We ran rVV10 on ordered WReSe0.5Te3.5 in P3m1 and found that its volume is 26 Å³ per atom.